Within DD-r2SCAN, a substitutional P impurity at the N site (P_{N}) in beta-trisilicon tetranitride (at the N site with 3 Si neighbors (average distance 1.74 Å), spin moment 1 μB in the -1 charge state and 0 μB in the -2 charge state, with the -1 charge state in a metastable structure) (remark: one charge is never the lowest (negative U); such values missed their lab check) is found to have a full width at half maximum of the emission band at 0 K for electron capture at charge -1 of 0.59 eV and a PL FWHM (0 K, hole capture, initial charge -2) of 0.55 eV.
Within r2SCAN, the vacancy-P pair (V_{Si}–P_{C}) in 4H-carborundum (P6_3mc, no. 186) (C at the h site, Si at the k site, total moment 1 μB for q = -2 and 0 μB for q = -3, metastable geometry for q = -3) (remark: the same atoms are lower as another defect; such values missed their lab check) is found to have a PL FWHM (0 K, hole capture, initial charge -3) of 0.32 eV.
Within DD-r2SCAN, interstitial Ir (Ir_{i}) in monoclinic hafnium dioxide (P2_1/c, no. 14) (total magnetization (μB): 0 for q = +3, 1 for q = +2) (remark: a lower electronic state was found; such values missed their lab check) is found to have a full width at half maximum of the emission band at 0 K for electron capture at charge +3 of 0.69 eV.
Within HISS, an O self-interstitial (O_{i}) in α-aluminium oxide (R-3c, no. 167) (total magnetization (μB): 1 for q = -1, 0 for q = -2) (remark: one charge is never the lowest (negative U); such values missed their lab check) is found to have a full width at half maximum of the emission band at 0 K for electron capture at charge -1 of 0.89 eV and a PL FWHM (0 K, hole capture, initial charge -2) of 0.80 eV.
Within r2SCAN, Te on O's site in monoclinic ZrO2 (P21/c) (on the O site with 4 Zr neighbours at a mean 2.21 Å, net spin 0 μB at charge +4 and 1 μB at charge +3) (remark: it has rearranged away from the named sites; one charge is never the lowest (negative U); such values missed their lab check) is found to have a full width at half maximum of the emission band at 0 K for electron capture at charge +4 of 0.48 eV.
Within HSE06, a substitutional As impurity at the O site (As_{O}) in β-gallia (C2/m, no. 12) (at the O site with 4 Ga neighbors (average distance 2.01 Å), spin moment 0 μB in the +3 charge state and 1 μB in the +2 charge state, with the +2 charge state in a metastable structure) (remark: it has rearranged away from the named sites; one charge is never the lowest (negative U); the host also self-traps holes; such values missed their lab check) is found to have a PL FWHM (0 K, hole capture, initial charge +2) of 0.61 eV.
Within HISS, an As substitutional (As_{C}) in carbon (C) (Fd-3m, no. 227) (total magnetization (μB): 0 for q = +1, 1 for q = 0) (remark: such values missed their lab check) is found to have a PL FWHM (0 K, hole capture, initial charge 0) of 0.33 eV.
Within DD-r2SCAN, C on Si's site next to interstitial H in diamond cubic Si (Fd-3m) (net spin 0 μB at charge +1 and 1 μB at charge 0) (remark: such values missed their lab check) is found to have a full width at half maximum of the emission band at 0 K for electron capture at charge +1 of 0.10 eV.
A substitutional Cu impurity at the In site (Cu_{In}) in bixbyite indium sesquioxide (Ia-3, no. 206) (at the In site with 6 O neighbors (average distance 2.19 Å), spin moment 2 μB in the 0 charge state and 1 μB in the -1 charge state, with the 0 charge state in a metastable structure) was studied in HISS (remark: such values missed their lab check), where its full width at half maximum of the emission band at 0 K for electron capture at charge 0 equals 0.53 eV.
Within DD-r2SCAN, a substitutional Mg impurity at the Si site (Mg_{Si}) in alpha-quartz silicon(IV) oxide (total magnetization (μB): 1 for q = -1, 0 for q = -2) (remark: such values missed their lab check) is found to have a full width at half maximum of the emission band at 0 K for electron capture at charge -1 of 0.74 eV and a PL FWHM (0 K, hole capture, initial charge -2) of 0.66 eV.
Within HSE06, Co on B's site in cubic BAs (F-43m) (net spin 2 μB at charge 0 and 3 μB at charge -1) (remark: such values missed their lab check) is found to have a full width at half maximum of the emission band at 0 K for electron capture at charge 0 of 0.11 eV and a PL FWHM (0 K, hole capture, initial charge -1) of 0.09 eV.
Within HSE06, In on Ga's site next to a vacancy of N in wurtzite GaN (P63mc) (net spin 1 μB at charge +2 and 0 μB at charge +1) (remark: such values missed their lab check) is found to have a full width at half maximum of the emission band at 0 K for electron capture at charge +2 of 0.40 eV.